trigonal MoNiP₂ (space group P3̄m1, no. 164)
functional: DFT-PBEsol
a-axis lattice constant: 3.310 Å
unit cell dimension c: 5.533 Å
density: 6.853 g/cc
mean NN distance: 2.311 Å
shortest Ni–X distance (X in the first shell): 2.260 Å
distance from Ni to its farthest first-shell neighbor: 2.260 Å

monoclinic Ge₅SnSiC₅ (space group Pm, no. 6), -1% uniaxial strain along [010]
functional: DFT-PBEsol
a-axis lattice constant: 6.168 Å
cell parameter along the b axis: 3.217 Å
unit cell dimension c: 8.345 Å
density: 5.719 g/cc
mean NN distance: 1.926 Å
shortest C–X distance (X in the first shell): 1.564 Å

NaMnVF6 (space group P42nm)
functional: DFT (r2SCAN)
a-axis lattice constant: 4.847 Å
unit cell dimension c: 9.708 Å
density: 3.536 g/cc
mean NN distance: 1.992 Å
shortest F–X distance (X in the first shell): 1.933 Å
distance from F to its farthest first-shell neighbor: 2.495 Å

YCrO3 (space group R-3c), -1% biaxial strain in the (0001) plane
functional: DFT-PBE
a-axis lattice constant: 5.416 Å
unit cell dimension c: 12.95 Å
density: 5.723 g/cc
mean NN distance: 2.013 Å
shortest Y–X distance (X in the first shell): 2.209 Å
distance from Y to its farthest first-shell neighbor: 2.209 Å
experiment: unstrained YCrO3 (perovskite, Pnma): density = 5.746 g/cm³ (from unit-cell volume)

wurtzite SiGe (space group P6₃mc, no. 186), -1.2% uniaxial strain along [11-20]
functional: DFT-PBEsol
a-axis lattice constant: 3.910 Å
unit cell dimension c: 6.472 Å
density: 3.933 g/cc
mean NN distance: 2.391 Å
shortest Si–X distance (X in the first shell): 2.391 Å
distance from Si to its farthest first-shell neighbor: 2.416 Å

tetragonal GeBi₂Se₂Te₂ (space group I4̄m2, no. 119)
functional: DFT (LDA)
a-axis lattice constant: 5.929 Å
unit cell dimension c: 11.24 Å
density: 7.597 g/cc
mean NN distance: 2.853 Å

rhombohedral HfWCN (space group R3m, no. 160), at 10 GPa
functional: DFT-PBE
a-axis lattice constant: 3.137 Å
unit cell dimension c: 15.32 Å
density: 14.82 g/cc
mean NN distance: 2.187 Å
shortest Hf–X distance (X in the first shell): 2.224 Å
distance from Hf to its farthest first-shell neighbor: 2.257 Å

tetragonal PbCuO₂ (space group P4/nmm, no. 129), +1.6% biaxial strain in the (001) plane
functional: rev-vdW-DF2
a-axis lattice constant: 3.924 Å
unit cell dimension c: 8.418 Å
density: 7.758 g/cc
mean NN distance: 2.077 Å
shortest Pb–X distance (X in the first shell): 2.330 Å
distance from Pb to its farthest first-shell neighbor: 2.330 Å

trigonal Y₃GaAs₄ (space group P3m1, no. 156), at 8 GPa
functional: DFT-PBE
a-axis lattice constant: 4.644 Å
unit cell dimension c: 11.19 Å
density: 5.057 g/cc
mean NN distance: 2.675 Å

Co21Cd2B6 (space group Fm-3m)
functional: DFT-PBE
a-axis lattice constant: 10.59 Å

Cd2MoC2 (space group Imm2)
functional: DFT-PBEsol
a-axis lattice constant: 3.056 Å
cell parameter along the b axis: 8.141 Å
unit cell dimension c: 7.251 Å
density: 6.348 g/cc
mean NN distance: 2.142 Å

orthorhombic Si₇C₃Ge₄ (space group Imm2, no. 44), at 2.5 GPa
functional: DFT-PBEsol
a-axis lattice constant: 3.499 Å
cell parameter along the b axis: 3.505 Å
unit cell dimension c: 35.29 Å
density: 4.014 g/cc
mean NN distance: 2.119 Å
shortest Ge–X distance (X in the first shell): 2.287 Å

rhombohedral Li₂TaSbO₆ (space group R3, no. 146), at 12 GPa
functional: DFT-PBE
a-axis lattice constant: 5.040 Å
unit cell dimension c: 13.56 Å
density: 6.891 g/cc
mean NN distance: 1.928 Å
shortest Sb–X distance (X in the first shell): 1.952 Å
distance from Sb to its farthest first-shell neighbor: 2.003 Å

monoclinic LaTa₃O₉ (space group C2/m, no. 12)
functional: DFT-PBEsol
a-axis lattice constant: 16.64 Å
cell parameter along the b axis: 5.541 Å
unit cell dimension c: 9.673 Å
density: 7.511 g/cc
mean NN distance: 2.001 Å
conventional-cell β: 125.0 deg

tetragonal Sc₂Hf₂O₅Se₂ (space group I4/mmm, no. 139), at 4 GPa
functional: DFT (r2SCAN)
a-axis lattice constant: 3.805 Å
unit cell dimension c: 23.62 Å
density: 6.651 g/cc
mean NN distance: 2.204 Å
average distance from the Sc site to its 4 nearest neighbors: 2.377 Å

trigonal Cs₂TiF₆ (space group P3̄m1, no. 164)
functional: DFT (r2SCAN)
a-axis lattice constant: 6.206 Å
unit cell dimension c: 4.954 Å
density: 4.298 g/cc
mean NN distance: 2.163 Å
experiment: a = 6.15, c = 4.96 Å (hexagonal, X-ray diffraction), density = 4.1 g/cm³

rhombohedral Sc₄YAl₂N₇ (space group R3m, no. 160), at 8 GPa
functional: DFT-PBE
a-axis lattice constant: 3.122 Å
unit cell dimension c: 53.24 Å
density: 4.665 g/cc
mean NN distance: 2.183 Å
shortest Al–X distance (X in the first shell): 2.116 Å
distance from Al to its farthest first-shell neighbor: 2.119 Å

trigonal Cd₄S₃Se (space group P3m1, no. 156), -0.5% biaxial strain in the (0001) plane
functional: DFT-PBE
a-axis lattice constant: 4.224 Å
unit cell dimension c: 13.90 Å
density: 4.830 g/cc
mean NN distance: 2.581 Å
shortest Se–X distance (X in the first shell): 2.642 Å
distance from Se to its farthest first-shell neighbor: 2.684 Å

pyrite-type RhSe2 (space group Pa-3)
functional: PBE+D3(BJ)
a-axis lattice constant: 6.025 Å
density: 7.921 g/cc
mean NN distance: 2.501 Å
smallest separation between any rhodium atom and another atom: 2.501 Å
experiment: a = 6.002 Å (pyrite), density = 8.03 g/cm³ (pyrite, powder, experimental density)

trigonal CdHgTe₂ (space group P3m1, no. 156), -2% uniaxial strain along [11-20]
functional: DFT (r2SCAN)
a-axis lattice constant: 4.650 Å
unit cell dimension c: 7.635 Å
density: 6.700 g/cc
mean NN distance: 2.833 Å
shortest Hg–X distance (X in the first shell): 2.837 Å
distance from Hg to its farthest first-shell neighbor: 2.848 Å

monoclinic IrNi₃Ge₂Si₂ (space group Pm, no. 6), +1% biaxial strain in the (001) plane
functional: DFT-PBEsol
a-axis lattice constant: 5.355 Å
cell parameter along the b axis: 3.426 Å
unit cell dimension c: 5.765 Å
density: 8.945 g/cc
mean NN distance: 2.334 Å
shortest Ge–X distance (X in the first shell): 2.364 Å

cubic BaCaTi₂O₆ (space group Fm3̄m, no. 225), -0.75% biaxial strain in the (111) plane
functional: DFT (r2SCAN)
a-axis lattice constant: 7.829 Å
density: 5.109 g/cc
mean NN distance: 2.117 Å
shortest O–X distance (X in the first shell): 1.957 Å
distance from O to its farthest first-shell neighbor: 1.958 Å
ε⊥ (normal to the (111) plane): 0.462 %

monoclinic WGePbO₆ (space group P2, no. 3), at 0.5 GPa
functional: DFT-PBEsol
a-axis lattice constant: 5.877 Å
cell parameter along the b axis: 5.194 Å
unit cell dimension c: 5.911 Å
density: 5.326 g/cc
mean NN distance: 1.795 Å
shortest O–X distance (X in the first shell): 1.692 Å

monoclinic GeZrO₄ (space group P2₁/m, no. 11), +2% uniaxial strain along [010]
functional: DFT-PBE
a-axis lattice constant: 5.638 Å
cell parameter along the b axis: 3.789 Å
unit cell dimension c: 7.041 Å
density: 5.171 g/cc
mean NN distance: 1.857 Å
shortest Zr–X distance (X in the first shell): 1.936 Å